Simulation summary

clean (111) facet of Cu, reaction Ru(tmm)(CO)3 → Ru(tmm)(CO)2* + CO* (Ru(tmm)(CO)3 = tricarbonyl(trimethylenemethane)ruthenium), cell footprint 0.88 nm²
functional: r²SCAN+rVV10
remark: not checked against measurements
E(adsorbed products) − E(separated reactants): -1.67 eV

TiN(111) with a full monolayer of O at the next-layer N lattice sites and 1/3 ML H bonded to O, reaction CoCp(CO)2 → Co(C5H5)(CO)* + CO (CoCp(CO)2 = dicarbonyl(cyclopentadienyl)cobalt), cell footprint 0.93 nm²
functional: RPBE//r²SCAN+rVV10
remark: not checked against measurements
overall reaction energy, separated reactants to separated products: 2.16 eV

non-crystalline SiO2 with 4.1 surface OH groups per square nanometer, reaction O-H* + HfCl4 → O-HfCl3* + HCl at a full inhibitor layer of octylphosphonic acid (bound by OctPO3H2 + OH* → PC8H18O3* + H2O; 4.1 per nm²), less one molecule per cell,, cell footprint 1.45 nm²
functional: r²SCAN+rVV10
remark: not checked against measurements; one patch of a glass that a learned potential made; the reference layer relaxed to a lower form; the slab has a lower form
E(adsorbed products) − E(separated reactants): -1.23 eV
overall reaction energy, separated reactants to separated products: -1.11 eV

native oxide of Co metal (wurtzite CoO(0001) model, 5.7 bridging OH groups per nm²), reaction O-[C4H12NSi]* + Hf(NMe2)4 → O-Hf(NMe2)3* + [C4H12NSi]NMe2 (Hf(NMe2)4 = tetrakis(dimethylamido)hafnium) at a full inhibitor layer of bis(dimethylamino)dimethylsilane (bound by SiMe2(NMe2)2 + H* → SiC4H12N* + C2H7N; 2.8 per nm²), less one molecule per cell,, cell footprint 1.40 nm²
functional: rev-vdW-DF2//r²SCAN+rVV10
remark: not checked against measurements; this method nearly closes the oxide's gap
overall reaction energy, separated reactants to separated products: -0.25 eV

hydroxylated m-HfO2(-111) (2.3 terminal OH/nm², 2.3 bridging OH/nm²), reaction Ru(dmbd)(CO)3 → RuC9H10O3* (in which the surface's O-H bond parts; Ru(dmbd)(CO)3 = tricarbonyl(2,3-dimethylbutadiene)ruthenium), cell footprint 1.31 nm²
functional: rev-vdW-DF2//r²SCAN+rVV10
remark: not checked against measurements
E(adsorbed products) − E(separated reactants): -0.66 eV

clean (110) facet of W, reaction [C7H5O2]* + HfCl4 → Cl* + [C7H5O2]HfCl3* at a full inhibitor layer of benzoic acid (bound by PhCOOH → C7H5O2* + ½ H2; 2.0 per nm²), cell footprint 1.48 nm²
functional: optB88-vdW//r²SCAN+rVV10
remark: not checked against measurements
E(adsorbed products) − E(separated reactants): -0.57 eV

H/Ge(100)-(2×1) at one H per dimer atom, reaction Ge-H* + PH2(tBu) → Ge-tBu* + PH3 (PH2(tBu) = (tert-butyl)phosphine), cell footprint 1.28 nm²
functional: ωB97M-V//r²SCAN+rVV10
remark: not checked against measurements
overall reaction energy, separated reactants to separated products: -0.40 eV

bare TiC(100), reaction Hf(NMe2)4 → C8H23HfN4* + H* (by C-H scission; Hf(NMe2)4 = tetrakis(dimethylamido)hafnium), 1.21 nm² cell
functional: optB88-vdW//r²SCAN+rVV10
remark: not checked against measurements
E(adsorbed products) − E(separated reactants): -1.81 eV

clean (0001) facet of Ru, reaction Ru(tmm)(CO)3 → Ru(tmm)(CO)2* + CO* (Ru(tmm)(CO)3 = tricarbonyl(trimethylenemethane)ruthenium) at a full inhibitor layer of 1,2-ethanedithiol (bound by ethanedithiol → C2H5S2* + ½ H2; 3.2 per nm²), less one molecule per cell,, cell footprint 1.57 nm²
functional: rev-vdW-DF2//r²SCAN+rVV10
remark: not checked against measurements; other bonds change too
E(adsorbed products) − E(separated reactants): -2.06 eV

β-Si3N4(0001) with 6.0 OH and 6.0 NH per nm², carrying the product of Ru(chd)(CO)3 → Ru(chd)(CO)2* + CO, reaction Ru(chd)(CO)2* + H2 → RuH(CO)2(chd·H)* (and then RuC8H10O2 leaves to the gas), cell footprint 1.50 nm²
functional: ωB97M-V//r²SCAN+rVV10
remark: not checked against measurements; the reference surface relaxed to a lower form; the slab has a lower form
E(adsorbed products) − E(separated reactants): -0.77 eV
overall reaction energy, separated reactants to separated products: 0.13 eV
product desorption energy: 0.90 eV

amorphous MoO3 with an OH density of 4.1 nm⁻², as a model of native Mo oxide, reaction O-H* + Ru(EtCp)2 → O-Ru(EtCp)* + EtCpH (Ru(EtCp)2 = bis(ethylcyclopentadienyl)ruthenium) at a full inhibitor layer of aniline (bound by aniline + OH* → C6H6N* + H2O; 2.7 per nm²), less one molecule per cell,, cell footprint 1.46 nm²
functional: HSE06-D3(BJ)//r²SCAN+rVV10
remark: not checked against measurements; one patch of a glass that a learned potential made
overall reaction energy, separated reactants to separated products: 1.48 eV

non-crystalline Ta2O5 with 4.7 surface OH groups per square nanometer, reaction O-H* + Ru(cymene)(chd) → O-Ru(chd)(cymene·H)* (Ru(cymene)(chd) = (1,3-cyclohexadiene)(p-cymene)ruthenium), cell footprint 1.27 nm²
functional: ωB97M-V//r²SCAN+rVV10
remark: not checked against measurements; one patch of a glass that a learned potential made; the slab has a lower form
E(adsorbed products) − E(separated reactants): -0.41 eV

hydroxylated monoclinic ZrO2(-111) facet bearing 4.5 bridging OH groups per square nanometer, reaction Ru(acac)2(CO)2 → Ru(acac)(CO)2* + acac* (Ru(acac)2(CO)2 = bis(acetylacetonato)dicarbonylruthenium), cell footprint 1.33 nm²
functional: optB88-vdW//r²SCAN+rVV10
remark: not checked against measurements
ΔE_rxn (separated reactants → adsorbed products, surface annealed): -2.11 eV

H-terminated Si(110) (one H per top-layer Si atom), reaction Si-H* + HfCl4 → Si-Cl* + HfHCl3, cell footprint 1.25 nm²
functional: r²SCAN+rVV10
remark: not checked against measurements
E(adsorbed products) − E(separated reactants): 0.74 eV
overall reaction energy, separated reactants to separated products: 1.21 eV
product desorption energy: 0.47 eV

amorphous WO3 with 4.1 OH per nm² (a model of tungsten's native oxide), carrying the product of O-H* + RuCpEt(CO)2 → O-Ru(C5H5)(CO)2* + C2H6, reaction Ru(C5H5)(CO)2* + H2 → RuH(CO)2* + CpH, cell footprint 1.46 nm²
functional: rev-vdW-DF2//r²SCAN+rVV10
remark: not checked against measurements; one patch of a glass that a learned potential made; other bonds change too; the precursor's own reaction is doubtful
E(adsorbed products) − E(separated reactants): 1.04 eV
product desorption energy: 0.06 eV

bare NiSi(010), in the setting Pnma, whose b is the shortest axis, reaction MoO2Cl2 → MoOCl2* + O* at a full inhibitor layer of butanethiol (bound by BuSH → C4H9S* + H*; 4.4 per nm²), less one molecule per cell,, 1.13 nm² cell
functional: rev-vdW-DF2//r²SCAN+rVV10
remark: not checked against measurements; the reference layer relaxed to a lower form; the slab has a lower form
E(adsorbed products) − E(separated reactants): -1.88 eV